Relaxed structures from a DFT study of B on C's site next to Mg on C's site in C (Fd-3m)

They can include metastable forms, forms that only their symmetry keeps from distorting, and reference structures, such as a clean host or a free molecule. Many lattices were held, and may come from another functional. Learned potentials proposed many of the starting structures, and made any amorphous part.

A supercell with the defect (1 B, 94 C and 1 Mg atoms, net moment 1 μB), relaxed in r2SCAN:
96
Lattice="-7.1196 3.5598 3.5598 -7.1196 -5.3397 1.7799 0 1.7799 8.8994" pbc="T T T"
C -4.008 -2.221 1.338
C -2.257 -0.407 1.342
C -6.674 -4.889 2.225
C -4.897 -3.113 2.228
C -3.142 -1.321 2.238
C -4.893 0.466 2.207
C -1.346 0.468 2.233
C -5.675 1.468 2.98
C -7.563 -4.002 3.113
C -5.786 -2.228 3.118
C -4.023 -0.435 3.123
C -2.232 1.342 3.119
C -10.246 -3.121 4
C -6.676 -3.116 4.005
C -8.474 -1.364 3.991
C -4.892 -1.353 4.025
C -3.124 0.447 4.007
C -4.875 2.25 3.981
C -8.48 2.262 3.969
Mg -6.846 0.598 4.154
C -11.104 -2.202 4.896
C -7.559 -2.234 4.897
C -9.347 -0.447 4.894
C -2.231 -0.44 4.902
C -4.007 1.333 4.89
C -5.767 3.133 4.891
C -5.675 -0.586 5.025
B -7.898 1.691 5.247
C -8.457 -3.114 5.786
C -6.653 -1.367 5.813
C -10.226 -1.328 5.78
C -3.125 -1.339 5.781
C -8.477 0.411 5.82
C -4.879 0.423 5.804
C -1.337 0.445 5.787
C -3.116 2.222 5.782
C -6.624 2.263 5.82
C -7.562 -4 6.68
C -9.339 -2.225 6.673
C -5.787 -2.247 6.696
C -7.557 -0.458 6.691
C -11.117 -0.442 6.673
C -3.986 -0.444 6.693
C -9.375 1.345 6.71
C -5.768 1.333 6.69
C -2.219 1.335 6.674
C -7.571 3.149 6.707
C -6.67 -3.115 7.564
C -12.006 -1.327 7.563
C -8.449 -1.344 7.569
C -4.893 -1.336 7.571
C -10.237 0.431 7.577
C -6.674 0.445 7.569
C -3.109 0.441 7.569
C -8.465 2.233 7.588
C -4.888 2.223 7.571
C -6.671 4.019 7.579
C -7.557 -2.231 8.447
C -0.437 1.353 8.44
C -11.119 -2.227 8.451
C -9.337 -0.456 8.451
C -12.9 -0.444 8.455
C -5.78 -0.446 8.456
C -11.116 1.315 8.452
C -7.562 1.334 8.457
C -3.999 1.334 8.456
C -5.781 3.116 8.455
C -8.45 -3.11 9.335
C -10.232 -1.338 9.341
C -6.673 -1.346 9.334
C -12.016 0.438 9.349
C -8.457 0.437 9.337
C -4.898 0.448 9.347
C -6.676 2.225 9.345
C -3.119 2.238 9.331
C -9.338 -2.228 10.222
C -5.78 -2.222 10.232
C -11.124 -0.451 10.229
C -7.561 -0.472 10.208
C -9.363 1.329 10.21
C -5.787 1.339 10.234
C -7.557 3.117 10.228
C -4 3.11 10.215
C -12.017 -1.331 11.118
C -8.459 -1.343 11.116
C -10.243 0.44 11.121
C -6.684 0.422 11.105
C -8.469 2.212 11.102
C -6.649 4.035 11.094
C -7.707 1.17 11.858
C -9.367 -0.473 12.009
C -12.907 -0.421 11.991
C -11.121 1.338 12.016
C -9.348 3.116 12.011
C -12.012 0.453 12.902
C -10.234 2.229 12.908

A supercell with the defect (1 B, 94 C and 1 Mg atoms, net moment 1 μB), relaxed in HSE06:
96
Lattice="-7.1196 3.5598 3.5598 -7.1196 -5.3397 1.7799 0 1.7799 8.8994" pbc="T T T"
C -4.008 -2.221 1.338
C -2.256 -0.407 1.343
C -6.673 -4.889 2.225
C -4.896 -3.113 2.228
C -3.141 -1.322 2.238
C -4.891 0.466 2.205
C -1.345 0.467 2.233
C -5.675 1.47 2.978
C -7.563 -4.002 3.113
C -5.785 -2.228 3.118
C -4.023 -0.435 3.123
C -2.232 1.342 3.119
C -10.246 -3.121 4.001
C -6.676 -3.117 4.006
C -8.475 -1.366 3.994
C -4.891 -1.355 4.024
C -3.124 0.447 4.006
C -8.482 2.265 3.967
C -4.874 2.251 3.981
Mg -6.849 0.599 4.153
C -11.104 -2.203 4.896
C -7.559 -2.234 4.898
C -9.347 -0.447 4.895
C -2.231 -0.44 4.902
C -4.007 1.333 4.89
C -5.766 3.134 4.891
C -5.677 -0.587 5.026
B -7.902 1.696 5.252
C -8.457 -3.115 5.786
C -6.654 -1.369 5.816
C -10.226 -1.328 5.781
C -3.125 -1.338 5.78
C -8.479 0.409 5.823
C -4.878 0.423 5.805
C -1.337 0.446 5.787
C -3.116 2.222 5.782
C -6.622 2.266 5.823
C -7.562 -3.999 6.68
C -9.339 -2.225 6.674
C -5.787 -2.248 6.697
C -7.557 -0.459 6.692
C -11.116 -0.442 6.674
C -3.986 -0.444 6.693
C -9.375 1.345 6.71
C -5.768 1.333 6.691
C -2.22 1.335 6.674
C -7.571 3.149 6.708
C -6.67 -3.114 7.565
C -12.006 -1.327 7.563
C -8.449 -1.344 7.57
C -4.893 -1.336 7.571
C -10.237 0.431 7.578
C -6.674 0.445 7.569
C -3.109 0.441 7.569
C -8.464 2.233 7.587
C -4.887 2.223 7.571
C -6.671 4.019 7.58
C -7.558 -2.231 8.447
C -0.437 1.354 8.439
C -11.119 -2.227 8.451
C -9.337 -0.456 8.451
C -12.9 -0.444 8.455
C -5.78 -0.446 8.456
C -11.116 1.315 8.452
C -7.562 1.334 8.457
C -3.998 1.334 8.456
C -5.781 3.116 8.455
C -8.449 -3.109 9.334
C -10.232 -1.338 9.342
C -6.673 -1.346 9.334
C -12.016 0.438 9.349
C -8.457 0.437 9.337
C -4.897 0.448 9.347
C -6.676 2.225 9.344
C -3.118 2.238 9.331
C -9.338 -2.228 10.222
C -5.779 -2.222 10.232
C -11.124 -0.451 10.229
C -7.561 -0.472 10.208
C -9.363 1.329 10.21
C -5.786 1.339 10.233
C -7.557 3.118 10.228
C -4 3.11 10.215
C -12.016 -1.331 11.118
C -8.458 -1.344 11.117
C -10.243 0.44 11.121
C -6.681 0.421 11.103
C -8.47 2.215 11.1
C -6.649 4.038 11.091
C -7.714 1.164 11.852
C -9.367 -0.474 12.009
C -12.906 -0.42 11.99
C -11.121 1.338 12.016
C -9.348 3.116 12.011
C -12.011 0.453 12.902
C -10.234 2.229 12.908

A supercell with the defect (1 B, 94 C and 1 Mg atoms, net moment 1 μB), relaxed in PBEsol:
96
Lattice="-7.1196 3.5598 3.5598 -7.1196 -5.3397 1.7799 0 1.7799 8.8994" pbc="T T T"
C -4.008 -2.221 1.338
C -2.257 -0.407 1.342
C -6.674 -4.89 2.225
C -4.897 -3.113 2.228
C -3.142 -1.322 2.237
C -4.893 0.463 2.206
C -1.346 0.467 2.232
C -7.706 -0.605 2.963
C -5.666 1.477 2.972
C -7.563 -4.002 3.112
C -5.787 -2.228 3.117
C -4.023 -0.436 3.123
C -2.233 1.342 3.118
C -10.247 -3.122 4
C -6.677 -3.116 4.005
C -8.476 -1.364 3.99
C -4.892 -1.354 4.022
C -3.124 0.446 4.006
C -8.483 2.264 3.966
C -4.874 2.252 3.983
Mg -6.833 0.6 4.158
C -11.103 -2.202 4.895
C -7.561 -2.234 4.896
C -9.347 -0.448 4.894
C -2.231 -0.44 4.902
C -4.006 1.334 4.89
C -5.766 3.134 4.892
C -5.665 -0.595 5.035
B -7.904 1.696 5.252
C -8.458 -3.115 5.786
C -6.657 -1.367 5.813
C -10.226 -1.328 5.781
C -3.125 -1.339 5.78
C -8.48 0.407 5.822
C -4.878 0.425 5.806
C -1.337 0.445 5.787
C -3.116 2.222 5.782
C -6.62 2.265 5.822
C -7.563 -4 6.679
C -9.339 -2.225 6.673
C -5.786 -2.248 6.697
C -7.558 -0.458 6.691
C -11.117 -0.442 6.673
C -3.985 -0.445 6.694
C -9.375 1.345 6.709
C -5.768 1.334 6.691
C -2.22 1.335 6.673
C -7.572 3.147 6.705
C -6.672 -3.115 7.564
C -12.006 -1.326 7.563
C -8.449 -1.345 7.57
C -4.893 -1.336 7.571
C -10.237 0.43 7.577
C -6.674 0.445 7.569
C -3.109 0.441 7.57
C -8.465 2.233 7.587
C -4.887 2.223 7.572
C -6.671 4.019 7.579
C -7.558 -2.232 8.447
C -0.439 1.353 8.44
C -11.119 -2.227 8.451
C -9.337 -0.457 8.451
C -12.901 -0.444 8.455
C -5.78 -0.446 8.456
C -11.115 1.314 8.452
C -7.563 1.334 8.457
C -3.999 1.334 8.456
C -5.781 3.116 8.455
C -8.45 -3.109 9.334
C -10.233 -1.338 9.342
C -6.674 -1.347 9.333
C -12.017 0.438 9.349
C -8.457 0.437 9.338
C -4.898 0.447 9.347
C -6.677 2.225 9.345
C -3.119 2.238 9.33
C -9.337 -2.228 10.221
C -5.78 -2.222 10.232
C -11.124 -0.451 10.229
C -7.561 -0.472 10.208
C -9.363 1.329 10.21
C -5.788 1.338 10.234
C -7.559 3.116 10.229
C -4 3.111 10.215
C -12.017 -1.331 11.118
C -8.458 -1.343 11.116
C -10.243 0.44 11.121
C -6.685 0.422 11.104
C -8.471 2.211 11.102
C -6.653 4.035 11.093
C -9.368 -0.474 12.009
C -12.906 -0.42 11.99
C -11.121 1.338 12.016
C -9.348 3.115 12.01
C -12.012 0.453 12.902
C -10.234 2.229 12.908

A supercell with the defect (1 B, 94 C and 1 Mg atoms, net moment 1 μB), relaxed in RPBE:
96
Lattice="-7.1196 3.5598 3.5598 -7.1196 -5.3397 1.7799 0 1.7799 8.8994" pbc="T T T"
C -4.008 -2.221 1.337
C -2.257 -0.407 1.342
C -6.674 -4.89 2.224
C -4.897 -3.113 2.228
C -3.142 -1.322 2.237
C -4.893 0.463 2.206
C -1.346 0.467 2.232
C -7.702 -0.604 2.965
C -5.67 1.472 2.975
C -7.563 -4.002 3.112
C -5.787 -2.228 3.117
C -4.023 -0.436 3.123
C -2.233 1.342 3.118
C -10.247 -3.121 4
C -6.677 -3.116 4.005
C -8.474 -1.363 3.991
C -4.892 -1.354 4.022
C -3.124 0.446 4.006
C -8.482 2.264 3.967
C -4.875 2.25 3.982
Mg -6.838 0.605 4.163
C -11.104 -2.202 4.895
C -7.561 -2.233 4.896
C -9.347 -0.447 4.894
C -2.231 -0.44 4.902
C -4.007 1.334 4.89
C -5.767 3.134 4.891
C -5.669 -0.592 5.031
B -7.907 1.698 5.254
C -8.458 -3.115 5.786
C -6.657 -1.367 5.812
C -10.226 -1.328 5.78
C -3.125 -1.339 5.78
C -8.479 0.409 5.821
C -4.879 0.425 5.804
C -1.337 0.445 5.787
C -3.116 2.222 5.782
C -6.622 2.265 5.821
C -7.563 -4 6.679
C -9.339 -2.225 6.673
C -5.786 -2.248 6.696
C -7.558 -0.458 6.691
C -11.117 -0.442 6.673
C -3.986 -0.445 6.693
C -9.375 1.345 6.709
C -5.769 1.333 6.69
C -2.22 1.335 6.673
C -7.572 3.148 6.706
C -6.672 -3.115 7.564
C -12.006 -1.327 7.563
C -8.449 -1.345 7.569
C -4.893 -1.336 7.571
C -10.237 0.43 7.577
C -6.674 0.445 7.569
C -3.109 0.441 7.569
C -8.465 2.233 7.587
C -4.888 2.223 7.571
C -6.671 4.019 7.579
C -7.558 -2.231 8.447
C -0.438 1.352 8.44
C -11.12 -2.227 8.451
C -9.337 -0.457 8.451
C -12.9 -0.444 8.454
C -5.78 -0.446 8.456
C -11.116 1.315 8.452
C -7.563 1.334 8.457
C -3.999 1.334 8.456
C -5.781 3.115 8.455
C -8.45 -3.11 9.334
C -10.232 -1.338 9.341
C -6.673 -1.346 9.333
C -12.016 0.438 9.348
C -8.457 0.437 9.338
C -4.898 0.447 9.347
C -6.676 2.225 9.345
C -3.119 2.238 9.33
C -9.337 -2.228 10.221
C -5.78 -2.223 10.232
C -11.124 -0.451 10.229
C -7.561 -0.471 10.208
C -9.362 1.329 10.211
C -5.787 1.338 10.234
C -7.558 3.117 10.229
C -4 3.111 10.215
C -12.017 -1.332 11.118
C -8.458 -1.343 11.116
C -10.243 0.44 11.121
C -6.684 0.423 11.105
C -8.469 2.212 11.103
C -6.652 4.034 11.094
C -9.367 -0.473 12.009
C -12.906 -0.421 11.991
C -11.121 1.338 12.016
C -9.348 3.115 12.011
C -12.012 0.453 12.902
C -10.234 2.229 12.908
